Computed values

At the transition-state theory on ωB97M-V//r2SCAN+rVV10 level, the etch step (*O)Si(OH)3 + H2O(g) + H2O(g) → *OH + H2O(g) + Si(OH)4(g) (H2O breaking the last Si-O back bond, with a second H2O as the proton's relay; once the site has reacted with 1 H2O) on amorphous SiO2 with 4.1 OH per nm² (at a site where one Si atom starts bonded to O at 1.61, O at 1.62, O at 1.63, O at 1.64 Å, 1.45 nm² cell) (remark: r2SCAN+rVV10 missed its lab check on barriers; a higher saddle may lie on the way; one patch of a glass that a learned potential made; one site of one small amorphous model; the products lie above the transition state; the surface is metastable, as it has a lower form) shows a log10(k/s⁻¹) from the adsorbed state at 25 °C of -18.0, a log10(k/s⁻¹) from the adsorbed state at 250 °C of -5.4 and a log10(k/s⁻¹) from the adsorbed state at 600 °C of 1.2.
According to transition-state theory on r2SCAN+rVV10, the reaction SiH2CH3* + H* → SiH2* + CH4(g) (elimination from an adsorbed fragment; the group's CH3 leaves with the other site's H) at two bonded surface atoms (Ge-SiH2CH3 and Ge-H) on otherwise H-covered Ge(110) (1.36 nm² cell) (remark: not checked against measurements) has a log10[k(300 °C)/s⁻¹], starting from the first state of the path of -8.8, a log10[k(400 °C)/s⁻¹], starting from the first state of the path of -5.5 and a log10[k(500 °C)/s⁻¹], starting from the first state of the path of -3.1.
According to transition-state theory on ωB97M-V//r2SCAN+rVV10, the reaction O-H* + Sb(OEt)3 → O-Sb(OEt)2* + EtOH (first ligand exchange) on hydroxylated α-Al2O3(0001) with 15.3 bridging OH/nm² (1.37 nm² surface cell) (remark: r2SCAN+rVV10 missed its lab check on barriers) has a log10(k/s⁻¹) from the adsorbed state at 100 °C of 2.8, a log10(k/s⁻¹) from the adsorbed state at 200 °C of 4.9, a log10(k/s⁻¹) from the adsorbed state at 300 °C of 6.2 and a log10(k/s⁻¹) from the adsorbed state at 400 °C of 7.1.
According to transition-state theory on HSE06-D3(BJ)//r2SCAN+rVV10, the reaction In(CH3)3(g) → In(CH3)2* + CH3* (dissociative adsorption) at two neighbouring rebonded atoms at a step's foot (bare Si and bare Si) on H-covered Si(001)-(2×1) with rebonded SB step edges, apart from the reacting sites (4.73 nm² surface cell) (remark: r2SCAN+rVV10 missed its lab check on barriers; a barrierless path may exist; a lower path may exist) has a log10(k/s⁻¹) from the adsorbed state at 1000 °C of 11.1.
At the transition-state theory on r2SCAN+rVV10 level, the etch step (*N)2SiF2 + HF(g) + HF(g) → (*N)SiF3 + *NH + HF(g) (HF breaking the Si-N back bond, with a second HF as the proton's relay; once the site has reacted with 1 HF; the site also has a dative bond to *NH2) on β-Si3N4(0001) with 6.0 F and 6.0 NH per nm² (1.50 nm² cell) (remark: this method missed its lab check on barriers; a higher saddle may lie on the way; a lower path may exist) shows a log10(k/s⁻¹) for barrier crossing from the adsorbed state at 25 °C of -11.8, a log10(k/s⁻¹) for barrier crossing from the adsorbed state at 250 °C of -1.7 and a log10(k/s⁻¹) for barrier crossing from the adsorbed state at 600 °C of 3.7.